First-principles data

Task: estimate the transition-state theory on rev-vdW-DF2//r²SCAN+rVV10 result for the reaction O-H* + GaMe3 → O-GaMe2* + CH4 (GaMe3 = trimethylgallium) at a full inhibitor layer of aniline (bound by aniline + OH* → C6H6N* + H2O; 4.2 per nm²), less one molecule per cell, on amorphous HfO2 with 6.7 OH per nm² (1.19 nm² cell, gas at 10 Pa) (remark: not checked against measurements; one patch of a glass that a learned potential made; with estimated vibrations).
Answer: k_B T² d ln k/dT for the reaction from the adsorbed state at 250 °C 0.50 eV, lg(k/s⁻¹) for the reaction starting from the adsorbed state, 250 °C 3.8, log10 of the reverse rate constant in s⁻¹ at 250 °C -7.3, −k_B d ln k_des/d(1/T) of the gaseous product at 250 °C 0.04 eV, log10 of the first-order rate constant for desorption of the gaseous product in s⁻¹ at 250 °C 12.3 and log10 of the reactive sticking probability at 250 °C -8.0

Q: What does transition-state theory on rev-vdW-DF2//r²SCAN+rVV10 give for the reaction Hf(MeCp)2Me(OMe) → C14H19HfO* + H* (by C-H scission; Hf(MeCp)2Me(OMe) = methoxo(methyl)bis(methylcyclopentadienyl)hafnium) on H-terminated Ru(0001) with one H atom in every fcc hollow (10 Pa gas pressure, 1.01 nm² cell) (remark: this method missed its lab check on sticking probabilities; another reaction may be faster; crowded by its periodic images)?
A: The k_B T² d ln k/dT for the reaction from the adsorbed state at 250 °C is 1.47 eV and the lg(k/s⁻¹) for the reaction starting from the adsorbed state, 250 °C is -1.3.

Q: What does transition-state theory on rev-vdW-DF2//r²SCAN+rVV10 give for the reaction O-H* + Ru(tmm)(CO)3 → O-Ru(CO)3(tmm·H)* (Ru(tmm)(CO)3 = tricarbonyl(trimethylenemethane)ruthenium) at a full inhibitor layer of butanethiol (bound by BuSH + OH* → C4H9S* + H2O; 4.1 per nm²), less one molecule per cell, on a-MoO3 with 4.1 OH/nm² (Mo native oxide model) (10 Pa gas pressure, 1.46 nm² cell) (remark: not checked against measurements; from a constrained structure, not a true saddle; one patch of a glass that a learned potential made; with estimated vibrations)?
A: The k_B T² d ln k/dT for the reaction from the adsorbed state at 250 °C is 1.74 eV, the lg(k/s⁻¹) for the reaction starting from the adsorbed state, 250 °C is -3.6, the log10 of the reverse rate constant in s⁻¹ at 250 °C is 0.9 and the log10 of the site-normalized forward reaction rate in s⁻¹ at 250 °C, treating the reaction as irreversible is -11.3.

Q: What does transition-state theory on rev-vdW-DF2//r²SCAN+rVV10 give for the reaction MoCl5 → MoCl4* + Cl* at a full inhibitor layer of ethanethiol (bound by EtSH → C2H5S* + ½ H2; 5.0 per nm²), less one molecule per cell, on bare TiN(100) (1.78 nm² cell, gas at 10 Pa) (remark: not checked against measurements; from a constrained structure, not a true saddle; with estimated vibrations)?
A: The k_B T² d ln k/dT for the reaction from the adsorbed state at 400 °C is 0.84 eV, the lg(k/s⁻¹) for the reaction starting from the adsorbed state, 400 °C is 6.9, the log10 of the reverse rate constant in s⁻¹ at 400 °C is 9.2 and the log10 of the site-normalized forward reaction rate in s⁻¹ at 400 °C, treating the reaction as irreversible is 4.1.